crystal; case; theory; remark; quadrupole coupling C_Q of ¹⁷O [MHz]
a-InGaZnO (In:Ga:Zn = 1:3:6); "O atom (bonded to 1 In, 1 Ga and 2 Zn; 2.38 Å from the defect) at an O vacancy with one H 2.9 Å away (charge -1; as H on metal; the missing O was bonded to 1 Ga and 3 Zn; the metals nearest to the vacant site are Zn at 1.7 Å, Ga at 1.7 Å, Zn at 1.7 Å, Zn at 2.6 Å and Zn at 2.9 Å)"; HSE06 on r²SCAN geometries; "such values missed their lab check; a learned potential made the glass; metals trap two of the electrons, and in HSE06 such forms are almost never as stable as charge +1; the sign means little, as η is near 1"; -0.81